Task: estimate the RPBE//r²SCAN+rVV10 result for the reaction La(C2H5)2* + F* → La vacancy + LaF(C2H5)2(g) at a top La atom (originally bonded to 9 F) on LaF3 surface with (0001) orientation (in-plane supercell area: 1.33 nm2) (remark: not checked against measurements; a state may be metastable).
Answer: desorption energy of the etching product 1.96 eV

Q: What does RPBE//r²SCAN+rVV10 give for the reaction HfI3* + F* → Hf vacancy + HfFI3(g) at a top Hf atom (originally bonded to 5 F and 1 O) on amorphous HfO2 (6.7 F nm⁻²) (in-plane supercell area: 1.19 nm2) (remark: not checked against measurements; a state may be metastable; one patch of a glass that a learned potential made; the surface is metastable, as it has a lower form)?
A: The desorption energy of the etching product is 0.93 eV.